Computed values

We ran PET-MAD, anharmonic (SCPH), on a structure that the potential relaxed and DFT didn't on K2MgTiSi2 (P-4m2) (temperature: 300) and found that its anharmonicity measure σ^A at 300 K without zero-point motion (SCPH, machine-learned potential) is 0.19.